DFT results

r²SCAN gives ordered PbZnSeTe0.5S0.5 (space group P3m1, no. 156) (remark: without LO-TO splitting) a highest optical phonon frequency at Γ of 286 1/cm.
GGA-PBEsol predicts that SnSi5C6 (space group C2) (at 15 GPa) has a directionally averaged hole effective mass (harmonic mean) of 0.546 m_0.
LDA gives molybdenum mononitride (space group P63/mmc, no. 194) (under biaxial strain of +2% in the (0001) plane) a DOS near E_F (about ±0.2 eV) of 0.391 states/eV per atom, a strain energy E_s of 17.49 meV per atom and an average in-plane stress (tensile positive) of 14.00 GPa.
LDA gives NbTiO4 (space group P4/mmm, no. 123) (under uniaxial strain of +1.6% in the [001] direction) a net spin moment of 0.16 μB/atom.
GGA-PBE gives ScPt3 (space group Pm-3m, no. 221) (cell parameters taken from YPt3) a DOS near E_F (about ±0.2 eV) of 0.786 states/eV per atom and an average Fermi velocity of 3.482 10⁵ m/s.
GGA-PBE predicts that CuGaSiO4 (space group Cc, no. 9) (+1% biaxial strain in (001), no Poisson relaxation) has a calculated band gap E_g of 0.75 eV.
PET-MAD-S 1.6 (machine-learned potential) gives SrPbGeO4 (space group P212121, no. 19) (under biaxial strain of +0.75% in the (010) plane) a strain energy E_s of 0.785 meV per atom and an average in-plane stress (tensile positive) of 1.060 GPa.
HSE predicts that pyrophanite (manganese(II) titanate) (under biaxial strain of -1.5% in the (0001) plane) has a calculated direct band gap of 3.074 eV and a maximum local spin moment of 4.478 μ_B. Experimentally, unstrained MnTiO3 (trigonal, R-3) has an ordered moment of 4.55 μB (for Mn, 4.2 K).
GGA-PBEsol gives ordered Ge0.125Sn0.875 (space group P-43m, no. 215) (under uniaxial strain of -1.6% in the [110] direction) a V/N of 32.8 Å^3/atom.
LDA predicts that ordered LaGa0.5Al0.5O3 (space group C2/m, no. 12) (under biaxial strain of -0.5% in the (001) plane) has a longest Al–X distance (X = first-shell neighbor) of 1.883 angstrom and an out-of-plane strain ε_⊥ for the (001) orientation of 0.327 %.
GGA-PBEsol gives CoZnO2 (space group P3m1, no. 156) (under biaxial strain of -2.4% in the (0001) plane) a net spin moment of 0.72 μB/atom.
GGA-PBEsol gives a sheet of MoSe2 (+1% biaxial strain in its plane) an electron affinity χ of 3.94 eV.
r²SCAN+D3(BJ) gives ordered Sn0.125Ge0.625Si0.25 (space group P3m1, no. 156) (under uniaxial strain of -1% in the [0001] direction) a V/N of 23.1 Å^3/atom.
LDA predicts that PbCd5S2Se4 (space group Cm, no. 8) (under uniaxial strain of -0.75% in the [010] direction) has a conduction-band effective mass of 0.18 m_0.
optB88-vdW predicts that Co2RhPt (space group P3m1, no. 156) (cell parameters taken from Ru2RhPt) has a net spin moment of 1.07 μB/atom.
PBE0 predicts that ordered Hf0.5Zr0.5GeO4 (space group Cmm2, no. 35) has a calculated direct band gap of 4.753 eV.
PBE+D4 predicts that S (space group P3121) (+0.8% biaxial strain in the (11-20) plane) (remark: without LO-TO splitting) has a highest optical phonon frequency at Γ of 457 1/cm. Experimentally, unstrained S (orthorhombic (rhombic), Fddd) has a highest zone-centre phonon of 477 cm⁻¹ (100 K, Raman-active Ag internal mode, Raman scattering).
LDA predicts that VPtS2Se2 (space group P3m1) has a net spin moment of 0.17 μB/atom.
GGA-PBE gives Fe2Co5Ni (space group P4/mmm, no. 123) a DOS near E_F (about ±0.2 eV) of 1.089 states/eV per atom, an electron spin polarization in an energy window around E_F of -61.19 % and a maximum local spin moment of 2.370 μ_B.
LDA gives ordered Zr0.25Ti0.75O2 (space group C2/m, no. 12) (at 6 GPa) a directionally averaged hole effective mass (harmonic mean) of 2.362 m_0.
HSEsol predicts that disodium oxide (space group Pn-3m, no. 224) has a calculated band gap E_g of 1.81 eV.
GGA-PBEsol predicts that In3Ag5O4 (space group C2/m, no. 12) (at 3 GPa) has a unit cell dimension a of 10.17 angstrom, a b-axis lattice constant of 6.186 angstrom, a length of lattice vector c of 7.548 angstrom, a D_calc of 7.443 g/cm3, an avg. NN distance r_NN of 2.256 angstrom and a shortest O nearest-neighbour distance of 2.074 angstrom.
r²SCAN0 gives Ga2AlAs3 (space group P-4m2) a calculated direct band gap of 2.599 eV.
HSE predicts that ordered Zr0.5Hf0.5O2 (space group I-4m2, no. 119) (cell parameters taken from ZrTiO4) has a calculated direct band gap of 6.170 eV.
PBE+D4 predicts that AlB3P4 (space group Imm2) has a calculated band gap E_g of 0.56 eV.
r²SCAN gives PtHgIn (space group P3m1, no. 156) (under biaxial strain of -2.4% in the (0001) plane) an out-of-plane strain ε_⊥ for the (0001) orientation of 3.079 %.
r²SCAN gives HfTi2W3N6 (space group P3m1, no. 156) a formation energy from the elements of -0.96 eV atom⁻¹.
HSE gives a 2D sheet of cadmium(II) chloride (both in-plane lattice constants changed by -1%) a calculated band gap E_g of 5.54 eV.
WC predicts that ordered Ge0.5Si0.5O2 (space group Cmmm, no. 65) has a calculated direct band gap of 2.521 eV.
GGA-PBE gives AuInSe2 (space group P3m1, no. 156) a formation energy from the elements of -0.27 eV atom⁻¹.
GGA-PBEsol predicts that KLaTi2O6 (space group Amm2, no. 38) (under biaxial strain of -0.5% in the (001) plane) has a longest La–X distance (X = first-shell neighbor) of 2.787 angstrom and an out-of-plane strain ε_⊥ for the (001) orientation of 0.349 %.
GGA-PBE predicts that InBN2 (space group R-3m, no. 166) has a V/N of 9.1 Å^3/atom.